First-principles data

Compound	Space group	Case	Method	⁶⁷Zn electric quadrupole coupling e²qQ/h [MHz]	Local spin population from Voronoi analysis [electrons]
wurtzite ZnO	P63mc	Ir on Zn's site, charge +1, spin 1, about Cs symmetry, nucleus: Zn with 4 O at 1.95 to 1.96 Å, 3.4 Å from the atom with the most spin, mean of 2 alike	PBEsol on HSE06 geometries	9.42	0.017